Computed values

We ran DFT-PBEsol on hexagonal MoSn2 [P6_222, no. 180] and found that its ΔE_f is 0.10 eV/atom.
When PtAgCu3 [R3m] is calculated with PW91 (remark: doubtful: it includes the strain energy of another functional's geometry), the ΔE_f is 0.00 eV/atom.
We ran DFT-PBEsol on trigonal Ag2CuSn [P3m1, no. 156] and found that its ΔE_f is 0.16 eV/atom.
When hexagonal TaN [P6_3mc, no. 186] is calculated with DFT-PBEsol, the ΔE_f is -0.88 eV/atom. Experiment gives TaN (phase not stated) a formation enthalpy of -252.3 kJ/mol (298 K).
We ran vdW-DF2 on monoclinic GeSn5N8 [Pm, no. 6] (remark: doubtful: it includes the strain energy of another functional's geometry) and found that its ΔE_f is 0.38 eV/atom.
We ran PBE+U on orthorhombic Eu2ReB2 [Pnma, no. 62] and found that its ΔE_f is 0.30 eV/atom.
We ran r2SCAN+rVV10 on ScAlN2 [Pna21] (remark: doubtful: it includes the strain energy of another functional's geometry) and found that its ΔE_f is -1.82 eV/atom.
When orthorhombic Ba10InAl10Pb [Pmm2, no. 25] is calculated with MACE-MPA-0 (machine-learned potential), the ΔE_f is -0.31 eV/atom.
When tetragonal Cs2Sn2Cl3Br3 [P-4m2, no. 115] is calculated with PET-OMat-S (machine-learned potential), the ΔE_f is -1.49 eV/atom.
We ran DFT-PBE on orthorhombic Fe3Co2Ni [Cmmm, no. 65] and found that its ΔE_f is -0.01 eV/atom.
We ran DFT-PBEsol on orthorhombic Ge2ZrHfO6 [Pmm2, no. 25] and found that its ΔE_f is -2.38 eV/atom.
We ran PET-OMat-S (machine-learned potential) on trigonal ZnSnPbCl6 [P312, no. 149] and found that its ΔE_f is -1.19 eV/atom.